Calculated properties

## tetragonal Mn2CoFe [P4/mmm]
TPSS results
heat of formation: 0.00 eV atom⁻¹

## orthorhombic Sn [Imma], (001) biaxial strain, ε = -4.5%
PET-OMAD-S (machine-learned potential) results
remark: doubtful
E_strain: 42.86 meV atom⁻¹
half-trace of the in-plane stress tensor (compression negative): -5.899 GPa

## orthorhombic KBiHf2O6 [Pmm2], [100] axis strained uniaxially by +1.5%
PBEsol results
remark: doubtful
harmonic mean of the directional hole effective masses: 1.681 m0

## orthorhombic In2AlP2Sb [Imm2], (100) biaxial strain, ε = +0.75%
PET-OMAD-S (machine-learned potential) results
E_strain: 1.072 meV atom⁻¹
half-trace of the in-plane stress tensor (compression negative): 0.849 GPa

## orthorhombic BaSrHfTiO6 [Pmmm]
PBE results
calculated band gap: 2.39 eV

## trigonal InGa3Te2Se2 [P3m1], (0001) biaxial strain, ε = -1.6%
PBE+D3(BJ) results
V/N: 27.8 Å3/atom

## tetragonal TiCoGa5 [P4/mmm], at a pressure of 12 GPa
PBEsol results
DOS within ~0.2 eV of EF: 0.373 states/eV per atom

## HfZrN2Cl2, atomically thin sheet
HSE06 results
remark: doubtful
E_vac − E_CBM: 4.18 eV

## tetragonal TiAgAl2 [P4/mmm]
PBE results
V/N: 16.3 Å3/atom

## tetragonal Cd3SnTe4 [P4/mmm]
TPSS results
remark: doubtful
DOS within ~0.4 eV of EF: 0.239 states/eV per atom

## BiRuLa2O6 [R3]
r2SCAN results
remark: doubtful: it includes the strain energy of another functional's geometry
heat of formation: -2.36 eV atom⁻¹

## Mg5Zn3S4Se4 [Cm]
PET-MAD-S 1.6 (machine-learned potential) results
bulk modulus B0: 56 GPa

## orthorhombic YRe2SiC [Cmcm], [001]–[010] shear strain: +3%
PET-MAD-S 1.6 (machine-learned potential) results
E_strain: 3.608 meV atom⁻¹
shear stress τ: 2.484 GPa

## cubic ReO3
r2SCAN results
remark: without LO-TO splitting
ω_max(Γ): 689 1/cm

## tetragonal WMoRuO9 [P4mm], (110) biaxial strain, ε = -1%
PBEsol results
a: 3.769 angstrom
unit-cell parameter c: 11.19 angstrom
density ρ: 5.481 g/cm3
avg. NN distance rNN: 1.871 angstrom
shortest bond length from O to its first coordination sphere: 1.844 angstrom
maximum first-shell O–neighbour separation r_max: 1.888 angstrom

## ZrO2 [P42/nmc], at 4 GPa
HSE06@PBE results
calculated band gap: 6.08 eV
lab value: ZrO2 (tetragonal, P42/nmc) at ambient pressure: band gap 5.8 eV

## monoclinic Zr4TiN5 [C2/m], (001) biaxial strain, ε = -1.5%
PBE results
V/N: 11.4 Å3/atom

## rhombohedral Al2InGaS6 [R3], at a pressure of 6 GPa
PBEsol results
V/N: 17.4 Å3/atom

## hexagonal In2GaAlS6 [P-6m2]
PBE0@PBE results
calculated direct band gap: 2.009 eV

## CrFePd2P2 [P-62m], on the lattice of CrFeNi2P2
PBE results
DOS within ~0.4 eV of EF: 0.678 states/eV per atom
spin polarization ratio near the Fermi energy: -19.25 %
largest atomic spin magnetic moment: 1.738 μ_B

## tetragonal Ta3W2Pt5 [P4/mmm], (001) biaxial strain, ε = -2.25%
EAM (force field) results
remark: doubtful: it relaxed to a cell whose proportions differ from the given one's by over 8%
V/N: 16.3 Å3/atom

## monoclinic CuAl3 [C2/m]
LDA results
DOS within ~0.2 eV of EF: 0.325 states/eV per atom
mean magnitude of the group velocity on the Fermi surface: 11.28 10⁵ m/s
Hill shear modulus: 41.05 GPa
modulus of elasticity (Hill average): 108.8 GPa
Poisson's ratio from the Hill-averaged bulk and shear moduli: 0.325
vL (polycrystal): 6.138 km s⁻¹

## orthorhombic Si3GeSn2 [Imm2], (001) biaxial strain, ε = +2%
MACE-MPA-0 (machine-learned potential) results
E_strain: 4.067 meV atom⁻¹
half-trace of the in-plane stress tensor (compression negative): 1.249 GPa

## tetragonal Al3NAs2 [I-4m2]
PBEsol results
a: 3.741 angstrom
unit-cell parameter c: 15.17 angstrom
density ρ: 3.829 g/cm3
avg. NN distance rNN: 2.213 angstrom